First-principles data

- Sr2ZnMoO6 (I4/m), interstitial H, in the growth that favours it most: r2SCAN with HSE06 band edges (remark: further charges may be stable) formation energy in the +1 charge state with the Fermi level at the valence band maximum -1.84 eV, formation energy in the 0 charge state with the Fermi level at the valence band maximum 1.21 eV